DFT results

## (100) tetragonal Mg3Ru surface (I4/mmm), 6.1 Å film
PET-OMat-S (machine-learned potential) results
remark: doubtful: the cell's symmetry or starting geometry may have kept it from a lower structure
surface energy σ: 0.95 J/m2

## orthorhombic LiCN (lithium cyanide) (Pnma), (010) face, 9.1 Å film
r2SCAN meta-GGA results
surface energy σ: 0.17 J/m2